DFT results

MACE-MPA-0 (machine-learned potential) gives Pd2NiF8 (C2/m) (remark: not the ground state) a shear modulus (Hill average) of 28.94 GPa, a Young's modulus (Hill average) of 75.51 GPa, a Poisson's ratio (Hill average) of 0.304, a longitudinal speed of sound in a polycrystal of 4.599 km/s, a transverse speed of sound in a polycrystal of 2.438 km/s and an elastic Debye temperature of 343.9 K.

MACE-MPA-0 (machine-learned potential) gives AlTiSiN (P6_3mc) (remark: doubtful: it relaxed to a cell whose proportions differ from the given one's by over 8%) a shear modulus (Hill average) of 33.37 GPa, a Young's modulus (Hill average) of 93.31 GPa, an elastic constant C11 of 240.1 GPa, an elastic constant C12 of 133.9 GPa, an elastic constant C13 of 91.39 GPa and an elastic constant C33 of 261.8 GPa.

MACE-MPA-0 (machine-learned potential) predicts that LaYPS (R3m) has a shear modulus (Hill average) of 47.69 GPa, a Young's modulus (Hill average) of 119.3 GPa, an elastic constant C11 of 142.6 GPa, an elastic constant C12 of 42.35 GPa, an elastic constant C13 of 56.80 GPa and an elastic constant C33 of 120.6 GPa.

PET-OMat-S (machine-learned potential) gives CsFe2SbP (Cmcm) a shear modulus (Hill average) of 19.27 GPa, a Young's modulus (Hill average) of 48.56 GPa, a highest zone-centre vibration of the computed cell of 377.4 cm⁻¹, a Poisson's ratio (Hill average) of 0.260, a longitudinal speed of sound in a polycrystal of 3.305 km/s and a transverse speed of sound in a polycrystal of 1.883 km/s.

PET-OMat-S (machine-learned potential) gives Zr4Pt4SiGe3 (Pm) a shear modulus (Hill average) of 77.19 GPa, a Young's modulus (Hill average) of 200.8 GPa, a highest zone-centre vibration of the computed cell of 353.2 cm⁻¹, an energy of mixing from ZrPtSi and ZrPtGe in the Pnma structure of -2.210 meV/atom, a Poisson's ratio (Hill average) of 0.300 and a longitudinal speed of sound in a polycrystal of 4.914 km/s.

PET-OMAD-S (machine-learned potential) gives Ir4Bi4Te3S (R3) a shear modulus (Hill average) of 62.28 GPa, a Young's modulus (Hill average) of 159.4 GPa, a highest zone-centre vibration of the computed cell of 279.1 cm⁻¹, an energy of mixing from IrBiTe and IrBiS in the P213 structure of 41.29 meV/atom, a Poisson's ratio (Hill average) of 0.280 and a longitudinal speed of sound in a polycrystal of 4.034 km/s.

SevenNet-0 (machine-learned potential) predicts that Hf3PTe3 (P2_1/m) has a shear modulus (Hill average) of 28.37 GPa, a Young's modulus (Hill average) of 73.45 GPa, a Poisson's ratio (Hill average) of 0.294, a longitudinal speed of sound in a polycrystal of 3.276 km/s, a transverse speed of sound in a polycrystal of 1.768 km/s and an elastic Debye temperature of 201.4 K.

PET-OMAD-S (machine-learned potential) predicts that CaMgCu2P2 (P-3m1) has a shear modulus (Hill average) of 51.22 GPa, a Young's modulus (Hill average) of 127.5 GPa, an elastic constant C11 of 208.8 GPa, an elastic constant C12 of 65.60 GPa, an elastic constant C13 of 37.21 GPa and an elastic constant C33 of 104.3 GPa.

MACE-MPA-0 (machine-learned potential) gives Hf2ZrTiSi8 (C222) a shear modulus (Hill average) of 86.04 GPa, a Young's modulus (Hill average) of 215.0 GPa and a Poisson's ratio (Hill average) of 0.249.

PET-OMat-S (machine-learned potential) predicts that FePt3Cu2 (Cmmm) has a shear modulus (Hill average) of 67.70 GPa, a Young's modulus (Hill average) of 180.6 GPa, a Poisson's ratio (Hill average) of 0.334, a longitudinal speed of sound in a polycrystal of 4.213 km/s, a transverse speed of sound in a polycrystal of 2.106 km/s and an elastic Debye temperature of 292.3 K.

MACE-MPA-0 (machine-learned potential) gives Zn4Hg4TeSSe6 (Pm) a shear modulus (Hill average) of 14.99 GPa, a Young's modulus (Hill average) of 40.48 GPa, a highest zone-centre vibration of the computed cell of 255.0 cm⁻¹, an energy of mixing from Zn2Hg2SSe3 and Zn2Hg2TeSe3 in the R3m structure of 2.287 meV/atom, a Poisson's ratio (Hill average) of 0.350 and a longitudinal speed of sound in a polycrystal of 3.178 km/s.

MACE-MPA-0 (machine-learned potential) predicts that HfZr4Zn (P4/mmm) has a shear modulus (Hill average) of 28.70 GPa, a Young's modulus (Hill average) of 78.17 GPa, an elastic constant C11 of 132.8 GPa, an elastic constant C12 of 56.16 GPa, an elastic constant C13 of 90.61 GPa and an elastic constant C33 of 109.1 GPa.